Calculated properties

strained cells' stresses (r2SCAN) gives KH in Fm-3m a longitudinal elastic stiffness given to AMSET of 29 GPa.

Boltzmann equation in r2SCAN+U predicts that hausmannite (trimanganese tetraoxide) (remark: without scattering by spins) has a κL,max/κL,min at room temperature from the r²SCAN+U phonon BTE of 1.86, a lowest directional κL at room temperature (r2SCAN+U, phonon BTE) of 8.43 W/mK, a Tr(κph)/3 at room temperature from the phonon Boltzmann equation at the r2SCAN+U level of 13.25 W/mK and an average lattice thermal conductivity at room temperature for a grain size of 20 nm (r2SCAN+U) of 4.99 W/mK. Measurements on Mn3O4 (I41/amd) find a thermal conductivity of 7.23 W/(m K) (ceramic, 310.9 K, bulk density 4.21 g/cm3, not fully dense).

DFT-r2SCAN gives Hf2Ir5Si3 in Cmc21 a volume per atom of 15 Å³ per atom.

an independent-particle absorption spectrum (r2SCAN+rVV10, shifted to G0W0's gap) gives Mg2ZnS3 in Cc a constringence of 29.6, a photon energy at α = 1 × 10⁴ cm⁻¹ of 4.90 eV, an independent-particle birefringence Δn in the long-wavelength limit of 0.004, a spread in the absorption edge across light polarizations of 0.02 eV, an independent-particle refractive index in the long-wavelength limit of 2.00 and an ε∞ (IPA) of 4.02.

DFT-r2SCAN predicts that the (013) surface of MnPd2 in Pnma has a surface formation energy of 1.6 J m⁻².

DFT-r2SCAN gives Ag2Mg2TeO6 in C2/m an incompressibility of 84 GPa.

DFT-r2SCAN predicts that Hf2Co (111) in Fd-3m (no spin) (remark: perhaps lowered by a distortion) has a surface formation energy of 2.0 J m⁻².

DFT-r2SCAN predicts that Ti4SiC2 (023) in Cmcm has a surface formation energy of 2.3 J m⁻².